DFT results

a collision-limit estimate on CCSD(T)//PBE0-D3(BJ) predicts that the gas-phase reaction InMe3(NH3) → InMe3 + NH3 (remark: not checked against measurements) has a log10 of an upper bound on the high-pressure rate constant in s⁻¹ at 200 °C of 10.1, a log10 of an upper bound on the high-pressure rate constant in s⁻¹ at 300 °C of 11.2 and a log10 of an upper bound on the high-pressure rate constant in s⁻¹ at 400 °C of 12.0. ωB97M-V/SMD//B3LYP-D4 predicts that the first intermediate in the aqueous cleavage of the Si-Si bond of SiH2(OH)-Si(SiH3)3 (a cluster model of silicon) by F⁻ (3 further explicit waters, etchant at 1 mol/L, associative path; at this point: adduct) has a Si-Si Wiberg bond order (bond to the leaving group) of 0.89, an IAO charge on the central Si atom of 0.97 e, a leaving Si atom charge (IAO) of -0.24 e and a WBI of the newly formed Si–F bond of 0.35. a collision-limit estimate on CCSD(T)//PBE0-D3(BJ) predicts that the gas-phase reaction GaH2(NCO) → GaH2 + NCO (remark: not checked against measurements) has a log10 of an upper bound on the high-pressure rate constant in s⁻¹ at 200 °C of -31.8, a log10 of an upper bound on the high-pressure rate constant in s⁻¹ at 300 °C of -23.2 and a log10 of an upper bound on the high-pressure rate constant in s⁻¹ at 400 °C of -17.1. transition-state theory on r2SCAN+rVV10 predicts that the reaction Si-CH3 + HBr → Si-Br + CH4 of one molecule with one Si-CH3 bond in carbon-doped oxide (SiCOH) with two CH3 for every three Si (amorphous Si27C18O45H54 model) (attack on Si bonded to 3 O and 1 C, cleaving one 1.85 Å bond to C that carries 3 H and 1 Si, at 110°, 111° and 112° to that bond, site chosen for low TS energy) (remark: not checked against measurements; the glass is a bond-switching model; no tunnelling or back reaction) has a pre-exponential factor including the ZPE term at 25 °C (log10 of the value in s⁻¹) of 11.9, a log10 of the rate constant in s⁻¹ from the pre-reaction complex at 400 °C of 0.7, a log10 of the number of reactions per bond per second at 400 °C when equilibrated with the gas at 1 bar of -4.1, a pre-exponential factor including the ZPE term at 400 °C (log10 of the value in s⁻¹) of 12.3, a log10 of the rate constant in s⁻¹ from the pre-reaction complex at 900 °C of 5.7 and a log10 of the number of reactions per bond per second at 900 °C when equilibrated with the gas at 1 bar of 0.2. rev-vdW-DF2 predicts that IrCl(CO) adsorbed on Ir(111) precovered with 3.9 CO per nm² (1.03 nm² cell) (remark: this method missed its lab check on clean surfaces) has an E_f [Ir(s)/CH4(g)/H2O(g)/HCl(g)/H2(g) references] of 1.18 eV and an adsorption energy relative to that on the clean surface (positive = destabilized) of 0.31 eV. r2SCAN gives substitutional N on the O site in amorphous In-Ga-O (In:Ga = 1:5) (at an O site with original Ga–O bond lengths of 1.84, 1.90 and 1.98 Å) (remark: a learned potential made the glass; not checked against measurements, and a related check on crystals missed; a single hole may be bound too weakly; one site in one model; includes a lasting rearrangement of the glass) a (0/-) acceptor level below the conduction band of 0.87 eV and a (0/-) acceptor level above the valence band of 1.22 eV. PBEsol (partly with r2SCAN force constants) + T-matrix and Boltzmann transport predicts that interstitial iron (Fe_{i}) in baddeleyite-type HfO2 (defect conc. 1E20/cm3, q = +3, 3 unpaired e⁻, directional avg., excl. free-carrier scattering) (remark: the same calculation in r2SCAN missed its lab check on dopants that give free carriers; the defect's scattering is probably a little low; leaves out scattering by the defect's spin or reorientation; the host's anharmonic force constants fit less well than usual) has a lattice thermal conductivity κL at 300 K with the defect modeled as a massless force-constant perturbation of 10.4 W/m·K. CCSD(T)//ωB97X-D3(BJ) predicts that gaseous ZnMe(GeH3) (name: (germyl)(methyl)zinc) (remark: not checked against measurements) has an ionization energy without geometry relaxation of 9.14 eV, an AIE of 8.61 eV, an AEA of 0.01 eV and a vertical electron detachment energy of the anion of 0.78 eV. B2GP-PLYP-D3(BJ)//ωB97X-D3(BJ) gives gaseous dmbd (name: 2,3-dimethyl-1,3-butadiene) an ionization energy without geometry relaxation of 8.70 eV and an AIE of 8.44 eV. r2SCAN+rVV10 gives the etch step (*N)2(*NH)Si(OH) + HF(g) + H2O(g) → (*N)2(*NH)SiF + H2O(g) + H2O(g) (HF replacing OH, with H2O as the proton's relay) on NH2/NH-terminated β-Si3N4(0001) (6.0 NH2/nm², 6.0 NH/nm²) (1.50 nm² surface cell) a zero-point energy correction to the barrier relative to the adsorbed reactant of -0.03 eV, a transition-state ZPVE relative to that of the separated reactants of 0.16 eV, a zero-point energy correction to the co-adsorption energy of the two reactant molecules of 0.20 eV and a ZPE contribution to the overall reaction energy (reactants and products both separated) of 0.00 eV. HSE06 predicts that a lanthanum vacancy (VLa) in hexagonal La2O3 (P-3m1, trigonal) (net magnetization 0 μB (q = -1), 1 μB (q = -2), metastable geometry for q = -2) (remark: a lower electronic state was found; one charge is never the lowest (negative U); one vibration describes it poorly; such values missed their lab check) has a Huang–Rhys factor on the q = -1 potential energy surface, starting from the q = -2 structure of 44, an accepting-mode phonon energy ħΩ for charge state -1, along the -1/-2 configuration coordinate of 60 meV, a Huang–Rhys factor on the q = -2 potential energy surface, starting from the q = -1 structure of 130 and an accepting-mode phonon energy ħΩ for charge state -2, along the -1/-2 configuration coordinate of 24 meV. ωB97X-D3(BJ) predicts that gaseous PClBr2⁻ (doublet, anion of: dibromochlorophosphine) has a Hirshfeld partial charge on phosphorus of 0.06 e, a Hirshfeld partial charge on chlorine of -0.16 e, a Hirshfeld charge per Br atom of -0.45 e, a Hirshfeld spin population ρ_spin(P) of 0.75, a Hirshfeld spin population ρ_spin(Cl) of 0.10 and a Hirshfeld spin population on each Br atom of 0.07. harmonic transition-state theory on RPBE//rev-vdW-DF2 gives cyclo[CH2CH2CH2CH2CH2CH2]* -> cyclo[CH2CH2CH2CH2CH2CH]* + H* on Si-terminated Mo3Si(110) (remark: the barrier may be too low, as DFT didn't follow the whole path) a log10 of the reverse rate coefficient in s⁻¹ per surface site at 300 °C, for unit coverages of the reacting species of 4.8 and a log10 of the reaction probability per incident gas molecule at 300 °C of -19.0. harmonic transition-state theory on optB88-vdW//rev-vdW-DF2 gives the reaction cyclo[CH2CH2CHCHCH]* → CpH* + H* on Si-terminated IrSi(011) (axes b < a < c) (remark: the same calculation in rev-vdW-DF2 missed its lab check on barriers) a log10 kf(200 °C) in s⁻¹ of 1.6, a log10 kf(300 °C) in s⁻¹ of 3.6, a log10 kf(400 °C) in s⁻¹ of 5.0 and a log10 of the reverse rate coefficient in s⁻¹ per surface site at 300 °C, for unit coverages of the reacting species of 4.1. r2SCAN with HSE06 band edges predicts that Sn on Ga's site in wurtzite GaN (P63mc) (in the growth that favours it most, with chemical potentials relative to the elements of 0 eV for Sn and -0.27 eV for Ga) (remark: not checked against measurements) has a defect formation energy of the +1 charge state for EF at the valence band edge of -0.35 eV and an energy of defect formation with the Fermi level at the gap centre of 1.26 eV. ωB97M-V//ωB97X-D3(BJ) predicts that the gas-phase dissociative electron attachment e⁻ + GaEt2Cl → GaEtCl + C2H5⁻ (remark: not checked against measurements) has a thermochemical threshold at 0 K of 3.18 eV. rev-vdW-DF2 gives solid Ga(C3H9As)I3 (C3H9As has SMILES C[As](C)C) (molecular crystal, space group P-1) (remark: this method missed its lab check on differences between like compounds) a ΔE_ZPE (gas minus crystal) of -1.9 kJ mol⁻¹. r2SCAN-D4//ωB97X-D3(BJ) predicts that the vapor-phase elimination of atomic Cl from PtCl2(CO) to give PtCl(CO) (remark: not checked against measurements) has an energy required to break the bond at T = 0 K of 2.80 eV. LAK on r2SCAN geometries gives an O atom (neighbours Zn at 2.06 Å (which has 4 O), In at 2.11 Å (5 O), In at 2.12 Å (5 O), In at 2.40 Å (6 O); 3.09 Å from the defect) at an O vacancy (charge +1; the missing O was bonded to 3 In and 1 Zn; nearest metals In at 2.1 Å, Zn at 2.2 Å, In at 2.3 Å, In at 2.5 Å and Ga at 3.3 Å) in amorphous In-Ga-Zn oxide (In:Ga:Zn = 2:1:1) (remark: a learned potential made the glass; it may ionize in a larger cell; this form is never the stable one in HSE06) a site-projected s spin magnetisation (PAW sphere) of 0.006 electrons and a p component of the local spin magnetization in the PAW sphere of 0.042 electrons. PBEsol gives diffusion of the Ni self-interstitial along the (111) twin boundary in MnP-type NiSi (remark: not checked against measurements; a path might leave an antisite behind) an energy barrier to migration along [1-10] of 2.10 eV, a migration barrier in the plane, perpendicular to [1-10] of 2.27 eV, a lowest-direction migration energy relative to bulk of 0.08 eV and a migration barrier in the easiest direction minus the bulk's, plus the segregation energy of -1.13 eV. r2SCAN + transition-state theory with a kT/h prefactor predicts that a Si dangling bond (backed by two Si and one O) near the interface of HfSiO4 on Si(001) (0.6 Å into the Si from interface 2, the lower (001) face of Si against HfSiO4, total charge +1, reaction: Si-H + H on an anion → bare Si + H2) (remark: one path at one site in one model; the reactants have a lower arrangement; the same calculation in HSE06 missed its lab check) has a log10 of the forward rate constant (s⁻¹) from the ZPE-corrected barrier at 125 °C of 6.1 and a log10 of the forward rate constant (s⁻¹) from the ZPE-corrected barrier at 400 °C of 9.1. scalar-relativistic Hartree-Fock gives an isolated neutral Ge–Cd atom pair (lowest-energy electronic solution found, vs. two non-interacting atoms) (remark: not checked against measurements) an energy relative to the separated atoms at R = 0.3 Å of 9463.8 eV, an energy relative to the separated atoms at R = 0.4 Å of 4456.5 eV, an energy relative to the separated atoms at R = 0.45 Å of 3188.3 eV, an energy relative to the separated atoms at R = 0.5 Å of 2265.3 eV, an energy relative to the separated atoms at R = 0.6 Å of 1224.7 eV and an energy relative to the separated atoms at R = 0.7 Å of 722.5 eV. r2SCAN gives the (110) NaCl surface (Fm-3m, cubic) (Cl atom 1.98 Å beneath the outermost atom of a slab with a stepped cut, thickness 15.8 Å, in-plane cell 5.60 Å × 7.92 Å) a QTAIM atomic charge of -0.88 e and a d_min(Cl-Na) of 2.672 Å. r2SCAN predicts that wurtzite GaN with Zn on 4.17% of the cation sites and Ti on 4.17% of the cation sites (stress-free, one quasi-random Ga44Zn2Ti2N48 cell) (remark: not checked against measurements) has a cell length a of 3.192 Å and a c-axis lattice constant of 5.188 Å.